DFT results

compound & space group & system & method & remark & result \\
\hline
Al solutes at the symmetric Σ11 (113)[1-10] tilt boundary in fcc Cu & - & dopant on Cu site, 1.18 dopant atoms/nm² & PBEsol + Landauer transport & the same calculation in r2SCAN missed its lab check on pure metals' clean boundaries; may not be converged & increase in resistance-area product over the clean boundary 0.0133 fΩ m²; resistance–area product (RA) 0.0784 fΩ m²; electron reflection coefficient R (mean) 8.18 %; specific Landauer conductance (per unit area) 1.043 ×10¹⁵ S/m² \\
ZrO2:Al (Pca2₁, 6.25% cation-site substitution, 1.56% of O sites vacant for charge balance) & - & Zr30Al2O63 SQS supercell, one configuration, matched to the polar phase's (001) plane at +2% biaxial strain, own lowest-energy orientation & DFT (PBEsol) & not checked against measurements & minimum pseudocubic lattice parameter 4.972 Å; intermediate pseudocubic lattice parameter 5.134 Å; largest pseudocubic lattice parameter 5.345 Å \\
an isolated pair of neutral Zn and Sn atoms & - & lowest electronic state found, relative to the separate atoms & scalar-relativistic LDA & not checked against measurements & energy relative to the separated atoms at R = 0.3 Å 9221.7 eV; energy relative to the separated atoms at R = 0.35 Å 6179.8 eV; energy relative to the separated atoms at R = 0.4 Å 4333.9 eV; energy relative to the separated atoms at R = 0.45 Å 3098.3 eV; energy relative to the separated atoms at R = 0.5 Å 2202.5 eV; energy relative to the separated atoms at R = 0.6 Å 1183.0 eV \\
beta-silicon nitride & - & Fe dopant on a Si site, charge -2, spin 2, about Cs symmetry, nucleus: N with 2 Si at 1.64 to 1.65 Å and 1 Fe at 1.95 Å, 1.95 Å from the atom with the most spin, mean of 2 alike & hybrid DFT (HSE06) & - & PAW-sphere p spin population of the atom 0.025 electrons \\
ruthenium metal (Ru) & #225 & substitutional Zn solute on the Ru site at a coherent (111) twin boundary & DFT (r2SCAN) & - & Bader charge on Zn at the site closest to the fault plane 0.31 e; nearest-neighbour distance of Zn at the site closest to the fault plane 2.677 Å; Q_Bader(Zn), far from the fault 0.30 e; shortest interatomic distance to Zn at a site far from the fault 2.719 Å; relaxation volume far from the fault 0.7 Å3 \\
alpha-aluminium oxide & - & O interstitial complexed with a C dopant on an Al site, charge 0, spin 1/2, about C1 symmetry, nucleus: Al with 6 O at 1.81 to 2.08 Å, 1.88 Å from the atom with the most spin & hybrid DFT (HSE06) & this charge is never the stable one & ²⁷Al quadrupolar coupling constant -6.31 MHz; EFG asymmetry parameter η 0.67; local spin population from Voronoi analysis -0.004 electrons; PAW-sphere s spin population of the atom -0.002 electrons; PAW-sphere p spin population of the atom -0.003 electrons \\
amorphous In-Zn oxide (In:Zn = 1:3) & - & Zn atom (bonded to 4 O; 3.18 Å from the defect) at interstitial H (charge -1; as H on metal; nearest metals Zn at 1.6 Å, Zn at 1.9 Å, In at 2.7 Å, Zn at 2.9 Å and Zn at 2.9 Å) & LAK on r2SCAN geometries & such values missed their lab check; a learned potential made the glass; usually not the lowest form at this charge; includes a lasting rearrangement of the glass & nuclear quadrupole coupling constant C_Q of ⁶⁷Zn 20.2 MHz \\
polar orthorhombic Hf0.5Zr0.5O2 (Pca2₁) with N on 9.38% of anion sites, charge-compensated by vacancies on 4.69% of O sites & - & cell and ions relaxed to zero stress, single Hf16Zr16O55N6 SQS cell, single-domain state, 1 along the long axis, 3 along P measured from the fluorite phase & DFT (PBEsol) & not checked against measurements; a more distorted form of the stress-free polar phase is lower & piezoelectric coefficient d33 -1.5 pm/V; piezoelectric coefficient d31 0.7 pm/V; piezoelectric coefficient d32 -2.0 pm/V; piezoelectric coefficient d15 0.6 pm/V; piezoelectric coefficient d24 9.4 pm/V; substrate-clamped piezoelectric response d33,f along c -1.98 pm/V \\
Σ83 (735)[11-2] symmetric tilt grain boundary in CsCl-type IrAl & - & - & DFT (r2SCAN) & not checked against measurements & GB energy 1.548 J/m^2; interfacial excess volume per unit area 0.44 Å \\
HCOOH* dissociation to HCOO* + H* on F/Ir(111) with 11.6 F atoms/nm² & - & A = 1.03 nm² & RPBE//rev-vdW-DF2 & not checked against measurements & reaction energy with each species adsorbed separately 0.25 eV \\
amorphous TiO2 surface bearing 4.1 OH groups per nm² & - & reaction HfCpCl3 → Hf(C5H5)Cl2* + Cl* (HfCpCl3 = trichloro(cyclopentadienyl)hafnium), supercell area of 1.46 nm² & ωB97M-V//r2SCAN+rVV10 & not checked against measurements; one patch of a glass that a learned potential made; the product is barely a minimum & ΔEr for forming the adsorbed products from the non-interacting reactants -1.54 eV \\
elementary step C2H6* → 2CH3* on the Mo(111) surface & - & - & optB88-vdW//rev-vdW-DF2 & the same calculation in rev-vdW-DF2 missed its lab check & intrinsic activation energy of the surface step, from the adsorbed reactant 1.88 eV; ETS − E(gas-phase reactant) 1.54 eV \\